DFT results

- W_Se in free-standing monolayer 2H-WSe2 under 2% biaxial compressive strain: dielectric-dependent range-separated hybrid r2SCAN (remark: the same atoms are lower as another defect; such values missed their lab check) transition level ε(+/0) measured from the VBM 1.07 eV, transition level ε(+/0) measured down from the CBM 1.60 eV, absolute (+1/0) transition level (vacuum level = 0) -4.63 eV, transition level ε(0/-) measured from the VBM 2.06 eV, transition level ε(0/-) measured down from the CBM 0.60 eV, absolute (0/-1) transition level (vacuum level = 0) -3.64 eV
- diamond cubic Si [Fd-3m], Pt on Si's site, in its lowest form at each charge: DFT-HSE06 transition level ε(2+/+) measured from the VBM 0.06 eV, shift per unit pressure of the (+2/+1) defect level measured from the valence band edge, ET − EV -4 meV/GPa, pressure dependence of the (+2/+1) level depth below EC, d(EC − ET)/dP -14 meV/GPa; vs measured: Si (Fd-3m): defect level above the valence band = 0.08 eV (single crystal, for Pt, double donor, substitutional, average of measurements, DLTS)
- HfZrO4 [No. 2], W_Zr defect, alloy with ordered site occupancies: DD-RSH-CAM (remark: spin-orbit coupling matters here, and is left out; less sure for a partly filled d or f shell; a charge may not be stable; the carriers may be the host's own) transition level ε(-/2-) measured from the VBM 6.08 eV, transition level ε(-/2-) measured down from the CBM 0.43 eV
- Pb2ZrTiO6 [No. 160], C_O defect, at the 9b position, nearest neighbors 1 Zr, 1 Ti and 1 Pb, mean distance 2.19 Å: DD-RSH-CAM transition level ε(4+/2-) measured from the VBM 2.64 eV, transition level ε(4+/2-) measured down from the CBM 1.75 eV
- wurtzite AlN [No. 186], v_N–Ge_Al complex, ground-state configuration in each charge state: DD-r2SCAN (remark: its two charges lie on unlike sites or axes; not checked against measurements) transition level ε(+/0) measured from the VBM 4.07 eV, shift per unit pressure of the (+1/0) defect level measured from the valence band edge, ET − EV 4 meV/GPa, pressure dependence of the (+1/0) level depth below EC, d(EC − ET)/dP 40 meV/GPa
- Co_W–H_ad defect pair in a free-standing trigonal-prismatic (2H) WS2 monolayer: DFT-HSE06 (remark: such values missed their lab check) transition level ε(+/0) measured from the VBM 0.43 eV, transition level ε(+/0) measured down from the CBM 1.93 eV, absolute (+1/0) transition level (vacuum level = 0) -5.68 eV, transition level ε(0/-) measured from the VBM 1.53 eV, transition level ε(0/-) measured down from the CBM 0.83 eV, absolute (0/-1) transition level (vacuum level = 0) -4.59 eV
- Au adsorbed on free-standing monolayer 1T-PtSe2: rev-vdW-DF2 (remark: depends on the cell's size; such values missed their lab check) transition level ε(0/-) measured from the VBM 1.10 eV, transition level ε(0/-) measured down from the CBM 0.21 eV, absolute (0/-1) transition level (vacuum level = 0) -4.77 eV
- Sb replacing one Sn atom in isolated 1L puckered SnSe: r2SCAN+rVV10 (remark: the same atoms are lower as another defect; an unsure charge correction; such values missed their lab check) transition level ε(-/2-) measured from the VBM 1.80 eV, transition level ε(-/2-) measured down from the CBM -0.41 eV, absolute (-1/-2) transition level (vacuum level = 0) -2.86 eV
- wurtzite BeO, B_Be defect: DD-RSH-CAM (remark: the host's gap may be too wide; this method missed its lab check) transition level ε(+/-) measured from the VBM 8.92 eV, transition level ε(+/-) measured down from the CBM 2.75 eV
- sinoite (Si2ON2), Ca_Si defect: DD-RSH-CAM (remark: the host's gap may be too wide) transition level ε(-/2-) measured from the VBM 3.41 eV, transition level ε(-/2-) measured down from the CBM 4.70 eV
- interstitial O in amorphous In-Ga oxide (In:Ga = 1:2), at a site where it rests at charge 0 as a peroxide ion, with O bonded to Ga at 1.93 Å, In at 2.58 Å, and O bonded to In at 2.09 Å, In at 2.22 Å: DFT-r2SCAN (remark: a learned potential made the glass; not checked against measurements, and a related check on crystals missed; one site in one model) transition level ε(0/2-) measured from the VBM 0.84 eV
- rutile GeO2, P_i defect: r2SCAN with HSE06 band edges (remark: a lower state may be missing; an unsure finite-size correction; the host's gap may be too narrow) transition level ε(5+/3+) measured from the VBM 1.98 eV, transition level ε(5+/3+) measured down from the CBM 1.78 eV